First-principles data

r²SCAN shifted to the HSE06 gap run on Sr(BF4)2 (strontium tetrafluoroborate) in No. 12 finished: onset of direct absorption at 1 per μm = 11.22 eV, calculated onset above band gap = 0.52 eV, onset of direct absorption at 10 per μm = 11.57 eV, direct absorption at 589 nm = 0.00 per μm, efficiency of an ideal solar cell 0.5 μm thick by direct absorption = 0.0 %
DFT-r2SCAN run on TiAuZnAl in Pmmm finished: unscreened plasma energy of free electrons = 4.04 eV, least unscreened plasma energy over polarisations = 3.09 eV, lowest plasmon = 13.97 eV, plasmonic quality −ε1/ε2 at 633 nm = 0.09, sunlight absorbed by an opaque piece = 44 %, daylight through a 10 nm film = 32 %
DFT-r2SCAN run on Hf3Co2Cu3 in No. 189 finished: energy of formation = -0.2 eV per atom
r²SCAN+SOC run on C8H5NOS2 in No. 33 finished: valence spin splitting = 0.00 meV, conduction spin splitting = 0.00 meV
DFT-r2SCAN run on ScPd3Al2 in P4/mmm finished: elastic constant (C11) = 175 GPa, elastic constant (C12) = 147 GPa, elastic constant (C13) = 114 GPa, elastic constant (C33) = 248 GPa, elastic constant (C44) = 71.1 GPa, elastic constant (C66) = 72.9 GPa
DFT-r2SCAN run on YbPu(BO3)2 in No. 148 finished: magnetisation = 0.38 T, spin polarisation at Fermi level = 100 %
DFT-HSE06 run on Sr4NbVO8 in Cmmm finished: calculated least direct gap = 2.50 eV
r²SCAN+U run on Ni3Mn2Ti(PO4)6 in No. 1 finished: net moment = 0.0 μB per atom